Crystal & Symmetry & Method & Second-order elastic constant C$_{13}$ [GPa] & Second-order elastic constant C$_{33}$ [GPa] & Second-order elastic constant C$_{44}$ [GPa] & ħω_p (directional average) [eV] & in-plane Drude plasma frequency [eV] & ħω_p,c [eV] \\
\hline
Y2PtTe & R3m & DFT-PBEsol & 58.84 & 122.6 & 45.34 & 2.095 & 2.137 & 2.010 \\